With G₀W₀@r²SCAN + r²SCAN+rVV10 relaxation energies, we obtain for interstitial Mo in BiSbTe3 (space group P2/m) (an ordered alloy) (remark: an unsure finite-size correction; a lower state may be missing; spin-orbit coupling matters here, and is left out; less sure for a partly filled d or f shell; not converged with the cell's size; not checked against measurements) a charge-state transition level (+/0) referenced to the VBM of 0.41 eV.
With HSE06 hybrid DFT, we obtain for zirconium-site tantalum in zircon (ZrSiO4) (remark: spin-orbit coupling matters here, and is left out; less sure for a partly filled d or f shell; the host's gap may be too narrow; this method missed its lab check) a charge-state transition level (+/0) referenced to the VBM of 4.73 eV and a charge-state transition level (+/0) under the CBM of 1.73 eV.
Calculations on the chlorine interstitial in monoclinic ordered Sc0.125Al0.875N (space group Cm) (alloy with ordered site occupancies) with HSE06 hybrid DFT (remark: a lower state may be missing; not converged with the cell's size; the host's gap may be too narrow; the guest may have taken a host atom's site; this method missed its lab check) yield a charge-state transition level (2+/+) referenced to the VBM of 1.13 eV and a charge-state transition level (2+/+) under the CBM of 4.22 eV.
With DD-RSH-CAM, we obtain for aluminum-site palladium in luzonite Ga0.75Al0.25As (alloy with ordered site occupancies) (remark: less sure for a partly filled d or f shell; a charge may not be stable) a charge-state transition level (2-/3-) referenced to the VBM of 1.86 eV and a charge-state transition level (2-/3-) under the CBM of 0.03 eV.
Calculations on a complex of a nitrogen vacancy defect and silicon-site hafnium in beta-silicon nitride (space group P63/m) (ground-state configuration in each charge state) with r2SCAN meta-GGA (remark: not checked against measurements) yield a charge-state transition level (0/-) referenced to the VBM of 2.40 eV, a dε(0/-1)/dP, referenced to the VBM of 13 meV/GPa and a pressure coefficient of the (0/-1) transition level relative to the conduction band, as depth below the CBM of 1 meV/GPa.
Calculations on amorphous InGaZnO4 with one added Ir atom (average of the lowest-energy sites of the cells) with HSE06 on r²SCAN geometries (remark: not checked against measurements; a learned potential made the glass; charge or spin leaves the guest in some cells; an electronic state is unsure; a charge between them is left out, as it didn't stay on the guest) yield a charge-state transition level (3+/-) referenced to the VBM of 2.52 eV.
Calculations on aluminum-site rhodium in tetragonal ordered In0.5Al0.5P (space group P-4m2) with r²SCAN with HSE06 band edges (remark: less sure for a partly filled d or f shell) yield a charge-state transition level (-/2-) referenced to the VBM of 1.95 eV and a charge-state transition level (-/2-) under the CBM of 0.32 eV.
Calculations on a complex of hafnium-site niobium and hafnium-site magnesium in monoclinic hafnium oxide (ground-state configuration in each charge state) with r2SCAN meta-GGA (remark: the pair may not be bound; its two charges lie on unlike sites or axes; not checked against measurements) yield a charge-state transition level (2-/3-) referenced to the VBM of 4.25 eV, a dε(-2/-3)/dP, referenced to the VBM of 30 meV/GPa and a pressure coefficient of the (-2/-3) transition level relative to the conduction band, as depth below the CBM of -25 meV/GPa.
Calculations on zirconium-site cobalt in t-zirconia with r²SCAN with HSE06 band edges (remark: less sure for a partly filled d or f shell; a lower state may be missing; the host's gap may be too narrow; this method missed its lab check) yield a charge-state transition level (2-/4-) referenced to the VBM of 5.34 eV and a charge-state transition level (2-/4-) under the CBM of 0.37 eV.
Calculations on boron-site chromium in cubic boron arsenide (ground-state configuration in each charge state) with HSE06 hybrid DFT (remark: not checked against measurements) yield a charge-state transition level (0/-) referenced to the VBM of 1.13 eV, a dε(0/-1)/dP, referenced to the VBM of 6 meV/GPa and a pressure coefficient of the (0/-1) transition level relative to the conduction band, as depth below the CBM of -13 meV/GPa.
With r2SCAN meta-GGA, we obtain for a complex of sulfur on a lattice site and nitrogen on a lattice site in diamond cubic silicon (space group Fd-3m) (overall spin moment 0 μB when the defect charge is +1, 1 μB when it is 0) (remark: depends on the cell's size; this method missed its lab check) a charge-state transition level (+/0) referenced to the VBM of 0.71 eV and a charge-state transition level (+/0) under the CBM of 0.07 eV.
Calculations on S on Ge's site next to Sn on Ge's site in diamond-cubic Ge (space group Fd-3m) (in its lowest form at each charge) with DD-r²SCAN yield a charge-state transition level (2+/+) referenced to the VBM of 0.16 eV, a dε(+2/+1)/dP, referenced to the VBM of 8 meV/GPa and a pressure coefficient of the (+2/+1) transition level relative to the conduction band, as depth below the CBM of 40 meV/GPa.
With r²SCAN+rVV10, we obtain for C-for-N substitution in the outer N layer of free-standing monolayer WSi2N4 (remark: a shallow level, mostly set by the cell's size; depends on the cell's size; such values missed their lab check) a charge-state transition level (0/-) referenced to the VBM of 0.39 eV, a charge-state transition level (0/-) under the CBM of 1.85 eV and a (0/-1) transition level referenced to vacuum of -4.83 eV.
With DD-r²SCAN, we obtain for interstitial Ni in alpha-Al2O3 (space group R-3c) (net spin 2 μB at charge +2 and 1 μB at charge +1) a charge-state transition level (2+/+) referenced to the VBM of 6.02 eV and a charge-state transition level (2+/+) under the CBM of 4.13 eV.
With DD-r²SCAN, we obtain for nitrogen-site oxygen in h-boron nitride (overall spin moment 0 μB when the defect charge is +1, 1 μB when it is 0) a charge-state transition level (+/0) referenced to the VBM of 5.37 eV and a charge-state transition level (+/0) under the CBM of 1.37 eV. Measurements on BN (h-BN, P63/mmc) find a defect level below the conduction band of 0.6 eV (for O, donor, O on N site).
With r2SCAN meta-GGA, we obtain for a vacancy of F in CaF2 (space group Fm-3m) (net spin 0 μB at charge +1 and 1 μB at charge 0) (remark: this method missed its lab check) a charge-state transition level (+/0) referenced to the VBM of 6.47 eV and a charge-state transition level (+/0) under the CBM of 1.57 eV.
Calculations on a single La impurity atom in densified SiO2 glass (average of the lowest-energy sites of the cells) with HSE06 on r²SCAN geometries (remark: not checked against measurements; the glass is a bond-switching model) yield a charge-state transition level (3+/+) referenced to the VBM of 3.50 eV.
Calculations on zinc-site gold in orthorhombic ordered Mg0.5Zn0.5O (space group Pmc21) (alloy with ordered site occupancies) with HSE06 hybrid DFT (remark: spin-orbit coupling matters here, and is left out; less sure for a partly filled d or f shell; the host's gap may be too narrow) yield a charge-state transition level (2+/+) referenced to the VBM of 0.45 eV, a charge-state transition level (2+/+) under the CBM of 3.42 eV, a charge-state transition level (+/0) referenced to the VBM of 1.47 eV, a charge-state transition level (+/0) under the CBM of 2.40 eV, a charge-state transition level (0/-) referenced to the VBM of 2.15 eV and a charge-state transition level (0/-) under the CBM of 1.72 eV.
Calculations on Si on C's site next to a vacancy of C in 4H-SiC (space group P63mc) (on the hexagonal site of C and the quasi-cubic site of C, net spin 1 μB at charge +1 and 0 μB at charge 0, in a metastable form at charge +1) with DD-r²SCAN yield a charge-state transition level (+/0) referenced to the VBM of 1.48 eV and a charge-state transition level (+/0) under the CBM of 2.03 eV.
Calculations on oxygen-site fluorine in cubic yttrium oxide (overall spin moment 0 μB when the defect charge is +1, 1 μB when it is 0) with HSE06 hybrid DFT yield a charge-state transition level (+/0) referenced to the VBM of 5.08 eV and a charge-state transition level (+/0) under the CBM of 0.58 eV.
Calculations on tin-site osmium in rutile tin dioxide (space group P42/mnm) (overall spin moment 1 μB when the defect charge is +3, 0 μB when it is +2) with DD-r²SCAN yield a charge-state transition level (3+/2+) referenced to the VBM of 0.57 eV and a charge-state transition level (3+/2+) under the CBM of 3.42 eV.
Calculations on magnesium-site mercury in B1 magnesium oxide (overall spin moment 2 μB when the defect charge is +2, 1 μB when it is +1) with DD-r²SCAN yield a charge-state transition level (2+/+) referenced to the VBM of 1.41 eV and a charge-state transition level (2+/+) under the CBM of 7.21 eV.
Calculations on a vacancy of O in wurtzite BeO (space group P63mc) (net spin 0 μB at charge 0 and 1 μB at charge -1) with HSE06 hybrid DFT (remark: one charge is never the lowest (negative U)) yield a charge-state transition level (0/-) referenced to the VBM of 8.55 eV and a charge-state transition level (0/-) under the CBM of 1.01 eV.
Calculations on indium-site technetium in zinc blende indium phosphide (ground-state configuration in each charge state) with r2SCAN meta-GGA (remark: one charge would lose its carrier to a band) yield a charge-state transition level (2+/+) referenced to the VBM of -0.04 eV, a dε(+2/+1)/dP, referenced to the VBM of -29 meV/GPa and a pressure coefficient of the (+2/+1) transition level relative to the conduction band, as depth below the CBM of 114 meV/GPa.
Calculations on antimony-site oxygen in zinc blende gallium antimonide (space group F-43m) (spin state with total moment 1 μB for defect charge 0 and 0 μB for defect charge -1, metastable form of the defect at charge -1) with r2SCAN meta-GGA (remark: one charge is never the lowest (negative U); this method missed its lab check) yield a charge-state transition level (0/-) referenced to the VBM of 0.33 eV and a charge-state transition level (0/-) under the CBM of 0.09 eV.
With r2SCAN meta-GGA, we obtain for a complex of silicon-site zirconium and oxygen-site nitrogen in α-quartz silica (space group P3221) (ground-state configuration in each charge state) (remark: the pair may not be bound; not checked against measurements) a charge-state transition level (+/0) referenced to the VBM of 0.83 eV.
Calculations on silicon-site nickel in orthorhombic silicon carbodiimide nitride (space group Aea2) with HSE06 hybrid DFT (remark: less sure for a partly filled d or f shell; the host's gap may be too narrow; this method missed its lab check) yield a charge-state transition level (+/0) referenced to the VBM of 0.32 eV, a charge-state transition level (+/0) under the CBM of 5.46 eV, a charge-state transition level (0/-) referenced to the VBM of 0.86 eV, a charge-state transition level (0/-) under the CBM of 4.92 eV, a charge-state transition level (-/2-) referenced to the VBM of 2.54 eV and a charge-state transition level (-/2-) under the CBM of 3.25 eV.
With r²SCAN+rVV10 on r²SCAN geometries, we obtain for amorphous La2O3 with one added In atom (average of the lowest-energy sites of the cells) (remark: not checked against measurements; a learned potential made the glass; charge or spin leaves the guest in some cells) a charge-state transition level (+/0) referenced to the VBM of 2.94 eV.
With DD-PBE0, we obtain for oxygen interstitial in a-Ga2O3 (site where it relaxes to a peroxide ion at charge 0, O bonded to Ga (2.14, 2.16 Å) and its partner O to Ga (1.84 Å)) (remark: a learned potential made the glass; not checked against measurements, and a related check on crystals missed; a single hole may be bound too weakly; one site in one model; a lower form of another sort isn't counted) a charge-state transition level (-/2-) referenced to the VBM of 1.93 eV.
Calculations on a Ni_PtV_Se defect pair in a free-standing 1T-PtSe2 monolayer with rev-vdW-DF2 (remark: such values missed their lab check) yield a charge-state transition level (+/0) referenced to the VBM of -0.01 eV, a charge-state transition level (+/0) under the CBM of 1.31 eV, a (+1/0) transition level referenced to vacuum of -5.87 eV, a charge-state transition level (0/-) referenced to the VBM of 1.16 eV, a charge-state transition level (0/-) under the CBM of 0.14 eV and a (0/-1) transition level referenced to vacuum of -4.70 eV.
Calculations on an extra Rh atom in amorphous TeO2 (mean over cells' lowest sites) with r2SCAN meta-GGA (remark: not checked against measurements; a learned potential made the glass) yield a charge-state transition level (3+/+) referenced to the VBM of 1.18 eV and a charge-state transition level (+/-) referenced to the VBM of 1.59 eV.
Calculations on niobium-site cobalt in ferroelectric lithium niobate with HSE06 hybrid DFT (remark: less sure for a partly filled d or f shell; a charge may not be stable; the host's gap is unsure; this method missed its lab check) yield a charge-state transition level (3-/4-) referenced to the VBM of 4.99 eV and a charge-state transition level (3-/4-) under the CBM of 0.14 eV.